DFT results

According to r2SCAN, LuThPd (Pnma, No. 62) has a net spin moment of 0.00 Bohr magnetons per atom.

According to r2SCAN, BaCo₂(PO₄)₂ (P3̄, No. 147) has a ΔE_f of -2.31 eV/atom.

At the r2SCAN level, NaZnF3 (Pnma) shows a crystal density of 4.18 g cm⁻³, a ΔE vs. competing phases of -14 meV per atom and a cohesive energy E_c of 3.81 eV/atom.

At the r2SCAN+U level, Mn₂TeO₆ (P4₂/mnm, No. 136) shows a ΔE_f of -1.66 eV/atom.

According to PBE0, CsTl₂InF₆ (R3, No. 146) has a net spin moment of 0.00 Bohr magnetons per atom.

According to r2SCAN+rVV10, K2PdI5 (P4/mcc) has a crystal density of 4.18 g cm⁻³, a ΔE vs. competing phases of 46 meV per atom, a cohesive energy E_c of 2.60 eV/atom and a DOS(E_F) of 0.08 per eV per atom.

At the RPBE level, Rb₃Sc₂CrO₆ (C2/m, No. 12) (compare: mixture) shows a RPBE band gap of 1.95 eV.

According to r2SCAN, Cs₂HgSn (P6₃/mmc, No. 194) has a crystal density of 5.35 g cm⁻³, a ΔE vs. competing phases of 104 meV per atom, a cohesive energy E_c of 1.52 eV/atom and a DOS(E_F) of 0.06 per eV per atom.

At the r2SCAN level, Mo₂BP (Amm2, No. 38) shows a crystal density of 7.86 g cm⁻³, a ΔE vs. competing phases of 85 meV per atom, a cohesive energy E_c of 5.74 eV/atom and a DOS(E_F) of 0.43 per eV per atom.

According to r2SCAN+U, Mn3Ti3O8 (P2221) has a crystal density of 4.45 g cm⁻³ and a ΔE vs. competing phases of 16 meV per atom.

At the r2SCAN0 level, cubic CsSrCl₃ (Pm3̄m, No. 221) shows a net spin moment of 0.00 Bohr magnetons per atom.

At the r2SCAN level, La₃CoSb₄Te₂ (P4/nmm, No. 129) shows a calculated bandgap energy of 0.00 eV.